We ran HSE06 ΔSCF on r2SCAN+rVV10 geometries on a C atom (bonded to H, 2 C and Zr; one of 5 alike) of intact adsorbed ZrCp(NMe2)3 on hydroxylated m-HfO2(-111) slab with 2.3 singly coordinated and 2.3 bridge-bonded OH groups per nm² of surface (surface coverage 0.76 nm⁻²) (remark: not checked against measurements) and found that its core-level C 1s binding-energy shift (relative to C bonded to H, 2 C and Zr in gaseous ZrCp(NMe2)3) is 0.18 eV. When a C atom (in C8H11O2Si; bonded to 2 C and Si) of the adsorbed product of the step O-H* + SiPh(OMe)3 → O-SiPh(OMe)2* + MeOH on α-cristobalite SiO2(101) with 4.9 single silanols per nm² (coverage 0.61 per nm²) is calculated with PBEsol ΔSCF on r2SCAN+rVV10 geometries (remark: not checked against measurements; the product may have lower forms), the core-level C 1s binding-energy shift (relative to C bonded to 2 C and Si in gaseous SiPh(OMe)3) is 0.26 eV. When a C atom (bonded to 2 O and C) of intact adsorbed acetic acid on bare (0001)-oriented ruthenium surface (surface coverage 0.99 nm⁻²) is calculated with PBEsol ΔSCF on r2SCAN+rVV10 geometries (remark: not checked against measurements), the C 1s binding energy shift with respect to C bound to 2 O and another C in gaseous AcOH (adsorbate-free surface's work function added) is -2.49 eV. We ran r2SCAN ΔSCF on r2SCAN+rVV10 geometries on a C atom (in C3H6O; bonded to 3 H and C; one of 2 alike) of reacted acetone (inserted into a surface Si-Si bond) on Si(100)-(2×1), with one Cl on each dimer atom (coverage 0.85 per nm²) (remark: not checked against measurements; other products may be lower) and found that its core-level C 1s binding-energy shift (relative to C bonded to 3 H and C in gaseous acetone) is -1.38 eV, its initial-state part of the C 1s shift (relative to C bonded to 3 H and C in gaseous acetone) is 0.51 eV and its final-state (screening) part of the C 1s shift (relative to C bonded to 3 H and C in gaseous acetone) is -1.89 eV. When a C atom (bonded to 3 H and C; one of 6 alike) of intact adsorbed SiH2(NHtBu)2 on bare α-Al2O3(0001) (coverage 0.73 per nm²) is calculated with PBEsol ΔSCF on r2SCAN+rVV10 geometries (remark: not checked against measurements; partly dissociated, with a bond stretched by over 18%; a bond of the surface opens), the core-level C 1s binding-energy shift (relative to C bonded to 3 H and C in gaseous SiH2(NHtBu)2) is -0.45 eV. We ran PBEsol ΔSCF on r2SCAN+rVV10 geometries on a C atom (bonded to 3 H and C; one of 2 alike) of intact adsorbed iPrOH on hydroxylated m-ZrO2(-111) slab with 4.5 bridge-bonded OH per nm² of surface (surface coverage 0.75 nm⁻²) (remark: not checked against measurements; a bond of the surface opens) and found that its core-level C 1s binding-energy shift (relative to C bonded to 3 H and C in gaseous iPrOH) is -0.95 eV. When a C atom (in C2H7GaN; bonded to 3 H and C) of the adsorbed product of the step N-GaEt2* + NH3 → N-GaEt(NH2)* + C2H6 (earlier: GaEt3 binds at N-H and loses Et as C2H6) on β-Si3N4(0001) slab terminated by 6.0 NH2 and 6.0 NH per square nanometer of surface (surface coverage 0.67 nm⁻²) is calculated with HSE06 ΔSCF on r2SCAN+rVV10 geometries (remark: not checked against measurements; the product may have lower forms), the C 1s binding energy shift relative to C bonded to 3 H and C in gas-phase GaEt3 is -1.45 eV. When a C atom (bonded to O and Co, and to Ir of the surface) of intact adsorbed CoCp(CO)2 on bare Ir(111) (coverage 0.98 per nm²) is calculated with RPBE ΔSCF on r2SCAN+rVV10 geometries (remark: not checked against measurements; partly dissociated, with a bond stretched by over 18%; at best metastable, as a reacted form is lower), the C 1s CLS (ref. C bonded to O and Co in gaseous Co(C5H5)(CO)2, work function of the adsorbate-free surface added) is -1.47 eV. When a C atom (in C5CrO5; bonded to O and Cr) of reacted Cr(CO)6 (split into C5CrO5 (on Cu) and CO (on Cu)) on bare (111)-oriented copper surface (surface coverage 1.14 nm⁻²) is calculated with PBEsol ΔSCF on r2SCAN+rVV10 geometries (remark: not checked against measurements; other products may be lower; a charge-transfer final state, so the main line may lie higher), the C 1s BE shift (adsorbate-free surface WF added, ref. C bound to O and Cr in Cr(CO)6 gas) is -2.54 eV. When a C atom (bonded to H, 2 C and Hf; one of 10 alike) of intact adsorbed HfCp2Cl2 on bare Mo(110) (coverage 0.89 per nm²) is calculated with PBEsol ΔSCF on r2SCAN+rVV10 geometries (remark: not checked against measurements; at best metastable, as a reacted form is lower; a charge-transfer final state, so the main line may lie higher), the core-level C 1s binding-energy shift (relative to C bonded to H, 2 C and Hf in gaseous HfCp2Cl2, after adding the adsorbate-free surface's work function) is -0.74 eV.